Computed values

Calculations on AuGeInS2Se2 in C2, no. 5 (3 + 3 superlattice) with PBEsol yield an average bond length from Se to its 3 closest atoms of 2.528 Å and an average bond length from S to its 3 closest atoms of 2.411 Å.
With PBEsol, we obtain for Pd2S2SeTe in P2_1, no. 4 (4 + 4 superlattice) an average bond length from Se to its 3 closest atoms of 2.388 Å and an average bond length from Te to its 3 closest atoms of 2.528 Å.
With r2SCAN, we obtain for Co2S3Se3V2 in P-1, no. 2 (2 + 2 superlattice) an average bond length from Se to its 3 closest atoms of 2.424 Å.